Computed values

With r²SCAN+rVV10, we obtain for a (001)-oriented orthorhombic CrOF surface (Pmmn, orthorhombic) a surface energy of 0.2 J m-2.